Calculated properties

Calculations on the gas-phase dissociation Htriaz → (CH3)2CHNNNH + iPr (parent molecule: 1,3-diisopropyltriazene) with ωB97M-V//ωB97X-D3(BJ) (remark: not checked against measurements) yield a ΔE_diss(0 K) of 3.30 eV.
Calculations on the dissociation of TiHCl₂ into TiCl₂ and H in the gas phase with r²SCAN-D4//ωB97X-D3(BJ) (remark: not checked against measurements) yield a ΔE_diss(0 K) of 2.50 eV.
With B2GP-PLYP-D3(BJ)//ωB97X-D3(BJ), we obtain for the gas-phase dissociation ZrCl3(NMe2) → ZrCl2(NMe2) + Cl (remark: not checked against measurements) a ΔE_diss(0 K) of 5.06 eV.
With ωB97M-V//ωB97X-D3(BJ), we obtain for the gas-phase dissociation TeOBr → TeO + Br (remark: not checked against measurements) a ΔE_diss(0 K) of 1.96 eV.
Calculations on the gas-phase dissociation Nb(NEt2)2 → Nb(NEt2) + NEt2 with B2GP-PLYP-D3(BJ)//ωB97X-D3(BJ) (remark: not checked against measurements) yield a ΔE_diss(0 K) of 3.84 eV.
Calculations on the dissociation of Ge(O)H into GeO and H in the gas phase with PBE0-D3(BJ)//ωB97X-D3(BJ) (remark: not checked against measurements) yield a ΔE_diss(0 K) of 0.74 eV.
Calculations on the dissociation of ClF₃ into ClF₂ and F in the gas phase with r²SCAN-D4//ωB97X-D3(BJ) (remark: not checked against measurements) yield a ΔE_diss(0 K) of 1.95 eV.
Calculations on cleavage of the RhCl(PF₃)–PF₃ bond in gas-phase RhCl(PF₃)₂ with B2GP-PLYP-D3(BJ)//ωB97X-D3(BJ) (remark: not checked against measurements; a ground state's spin is unsure) yield a ΔE_diss(0 K) of 2.30 eV.
Calculations on the gas-phase dissociation TiCpH → TiH + Cp with B2GP-PLYP-D3(BJ)//ωB97X-D3(BJ) (remark: not checked against measurements) yield a ΔE_diss(0 K) of 4.50 eV.
Calculations on the gas-phase dissociation Se(NMe2) → Se + NMe2 with r²SCAN-D4//ωB97X-D3(BJ) (remark: not checked against measurements) yield a ΔE_diss(0 K) of 2.46 eV.
With CCSD(T)//ωB97X-D3(BJ), we obtain for the dissociation of SnOBr into SnO and Br in the gas phase (remark: not checked against measurements) a ΔE_diss(0 K) of 1.13 eV.
Calculations on the gas-phase dissociation MnMe(CO)3 → MnMe(CO)2 + CO with B2GP-PLYP-D3(BJ)//ωB97X-D3(BJ) (remark: not checked against measurements; a ground state's spin is unsure; spin-contaminated) yield a ΔE_diss(0 K) of 1.93 eV.
Calculations on the gas-phase dissociation Rh(EtCp)2 → Rh(EtCp) + EtCp with PBE0-D3(BJ)//ωB97X-D3(BJ) (remark: not checked against measurements) yield a ΔE_diss(0 K) of 3.78 eV.
With r²SCAN-D4//ωB97X-D3(BJ), we obtain for the gas-phase dissociation SiHCl2Br → SiCl2Br + H (remark: not checked against measurements) a ΔE_diss(0 K) of 3.62 eV.
Calculations on the gas-phase dissociation ZrF3 → ZrF2 + F with PBE0-D3(BJ)//ωB97X-D3(BJ) (remark: not checked against measurements; a ground state's spin is unsure) yield a ΔE_diss(0 K) of 6.77 eV.
Calculations on cleavage of the TaCl₅–C₂H₄ bond in gas-phase TaCl₅(C₂H₄) with r²SCAN-D4//ωB97X-D3(BJ) (remark: not checked against measurements) yield a ΔE_diss(0 K) of 0.27 eV.